Simulation summary

melt-quenched amorphous InGaZnO$_{4}$ (quench rate 270 K/ps), O atom (bonded to 1 In and 3 Ga; 2.93 Å from the defect) at interstitial H (charge -1; as H on metal; nearest metals Ga at 1.5 Å, Zn at 2.5 Å, In at 2.6 Å, Zn at 2.9 Å and In at 3.3 Å); r2SCAN meta-GGA (remark: such values missed their lab check; a learned potential made the glass; usually not the lowest form at this charge); quadrupole coupling C_Q of ¹⁷O 2.23 MHz; field-gradient asymmetry η 0.25
In$_{2}$O$_{3}$ with an amorphous structure, O atom (bonded to 3 In at 2.08 to 2.21 Å), defect-free, quenched sample 2; LAK on r2SCAN geometries (remark: such values missed their lab check; a learned potential made the glass); quadrupole coupling C_Q of ¹⁷O 5.21 MHz
In-Ga-Zn oxide (amorphous, 1:3:2 metal atomic ratio), O atom (bonded to 2 In and 2 Zn at 1.95 to 2.14 Å), defect-free, quenched sample 2; HSE06 on r2SCAN geometries (remark: such values missed their lab check; a learned potential made the glass); quadrupole coupling C_Q of ¹⁷O -2.35 MHz
In-Ga-Zn oxide (amorphous, 1:3:6 metal atomic ratio), O atom (bonded to 2 Ga and 1 Zn; 2.95 Å from the defect) at an O vacancy holding one H (charge +1; as H on metal; the missing O was bonded to 1 In, 1 Ga and 1 Zn; nearest metals Ga at 2.0 Å, Zn at 2.3 Å, In at 2.7 Å, Zn at 3.3 Å and Zn at 3.5 Å); LAK on r2SCAN geometries (remark: such values missed their lab check; a learned potential made the glass; includes a lasting rearrangement of the glass); quadrupole coupling C_Q of ¹⁷O 4.85 MHz
In-Ga-Zn oxide (amorphous, 5:1:3 metal atomic ratio), O atom (bonded to 3 In and 1 Zn; 2.56 Å from the defect) at an O vacancy holding one H (charge -1; as H on metal; the missing O was bonded to 2 In, 1 Ga and 1 Zn; nearest metals In at 1.8 Å, In at 1.9 Å, In at 2.7 Å, In at 3.3 Å and Ga at 3.6 Å); LAK on r2SCAN geometries (remark: such values missed their lab check; a learned potential made the glass; it may ionize in a larger cell; metals trap two of the electrons, and in HSE06 such forms are almost never as stable as charge +1); quadrupole coupling C_Q of ¹⁷O -1.46 MHz
amorphous In-Ga-Zn oxide (In:Ga:Zn = 4:2:3), O atom (neighbours Zn at 1.95 Å (which has 5 O), In at 2.04 Å (5 O), In at 2.12 Å (6 O); 2.78 Å from the defect) at an O vacancy (charge 0; the missing O was bonded to 4 In; nearest metals In at 2.2 Å, In at 2.2 Å, In at 2.4 Å, In at 2.4 Å and In at 3.1 Å); HSE06 on r2SCAN geometries (remark: such values missed their lab check; a learned potential made the glass); quadrupole coupling C_Q of ¹⁷O 3.78 MHz; field-gradient asymmetry η 0.71
amorphous indium zinc oxide with an atomic In:Zn ratio of 1:2, O atom (bonded to 2 In and 2 Zn; 3.39 Å from the defect) at interstitial H (charge -1; as H on metal; nearest metals In at 1.9 Å, In at 1.9 Å, In at 3.1 Å, Zn at 3.1 Å and Zn at 3.2 Å); LAK on r2SCAN geometries (remark: such values missed their lab check; a learned potential made the glass; usually not the lowest form at this charge); quadrupole coupling C_Q of ¹⁷O 1.87 MHz
amorphous In-Ga-Zn oxide (In:Ga:Zn = 2:1:1), O atom (bonded to 4 In; 3.59 Å from the defect) at an O vacancy holding one H (charge +1; as H on metal; the missing O was bonded to 3 In and 1 Zn; nearest metals Zn at 1.9 Å, In at 2.2 Å, In at 2.4 Å, In at 2.6 Å and In at 3.5 Å); r2SCAN meta-GGA (remark: such values missed their lab check; a learned potential made the glass); quadrupole coupling C_Q of ¹⁷O 2.75 MHz; field-gradient asymmetry η 0.60
amorphous indium zinc oxide with an atomic In:Zn ratio of 1:1, O atom (bonded to 1 In and 3 Zn; 3.39 Å from the defect) at an O vacancy (charge 0; the missing O was bonded to 4 In; nearest metals In at 1.9 Å, In at 2.1 Å, In at 2.2 Å, In at 2.4 Å and Zn at 3.5 Å); HSE06 on r2SCAN geometries (remark: such values missed their lab check; a learned potential made the glass; it may ionize in a larger cell); quadrupole coupling C_Q of ¹⁷O -1.08 MHz
amorphous gallium zinc oxide with an atomic Ga:Zn ratio of 1:5, O atom (bonded to 4 Zn at 1.93 to 2.08 Å), defect-free, quenched sample 2; r2SCAN with semicore states (remark: such values missed their lab check; a learned potential made the glass); quadrupole coupling C_Q of ¹⁷O -2.02 MHz
In-Ga-Zn oxide (amorphous, 2:2:1 metal atomic ratio), O atom (bonded to 1 In, 1 Ga and 1 Zn; 3.04 Å from the defect) at interstitial H (charge +1; as a hydroxyl; nearest metals Zn at 2.4 Å, In at 2.6 Å, In at 2.7 Å, Zn at 2.8 Å and Ga at 2.9 Å); HSE06 on r2SCAN geometries (remark: such values missed their lab check; a learned potential made the glass); quadrupole coupling C_Q of ¹⁷O 5.73 MHz
In-Ga-Zn oxide (amorphous, 3:1:2 metal atomic ratio), O atom (bonded to 1 In and 2 Zn; 3.49 Å from the defect) at an O vacancy holding one H (charge +1; as H on metal; the missing O was bonded to 3 In and 1 Ga; nearest metals In at 2.0 Å, In at 2.2 Å, In at 2.3 Å, Ga at 2.8 Å and Zn at 3.2 Å); r2SCAN meta-GGA (remark: such values missed their lab check; a learned potential made the glass); quadrupole coupling C_Q of ¹⁷O 4.30 MHz; field-gradient asymmetry η 0.56